Calculated properties

pristine ruthenium (0001) substrate, Ru atom (bonded to 7 C, and to 2 Ru of the surface) of intact adsorbed tricarbonyl(1,3-cyclohexadiene)ruthenium, at a coverage of 0.99/nm² by PBEsol ΔSCF on r2SCAN+rVV10 geometries (remark: not checked against measurements; at best metastable, as a reacted form is lower; less sure for a transition metal in a compound) → core-level Ru 3d5/2 binding-energy shift (relative to Ru bonded to 7 C in gaseous Ru(chd)(CO)3, after adding the adsorbate-free surface's work function) -1.56 eV
SiO2 (amorphous, Si-CH3 coverage 4.1 nm⁻²), O atom (in O2; bonded to O, and to C of the surface) of reacted O3 (split into CH3O (with CH3 from the slab, with no bond to the surface) and O2 (on C and Si)), at a coverage of 0.69/nm² by PBEsol ΔSCF on r2SCAN+rVV10 geometries (remark: its lab check passed, but had no case like this; one small patch, and a learned potential made the glass; other products may be lower; less sure, as electrons probably drifted into a level that the hole pulls down) → O 1s binding energy (referenced to the vacuum level of the adsorbate-free surface, calibrated to one measured line) 538.69 eV, O 1s relative binding energy (substrate line set to zero) 1.39 eV
dissociative electron capture by (CF3)2CHOH in the gas phase giving CF3CHCF3 + OH⁻, parent molecule: hexafluoroisopropanol by r2SCAN-D4//ωB97X-D3(BJ) (remark: not checked against measurements) → 0 K thermochemical threshold energy 2.17 eV
Ga+Ta co-substituted ZrO2 with the tetragonal P42/nmc structure (cation-site fractions: 6.25% Ga, 6.25% Ta), fully relaxed, single Zr28Ga2Ta2O64 SQS by HSE06 (remark: not checked against measurements; the tetragonal cell is distorted, and is tetragonal only on average) → shortest pseudocubic lattice parameter 5.060 Å, intermediate pseudo-cubic cell parameter 5.066 Å, pseudocubic long-axis length 5.252 Å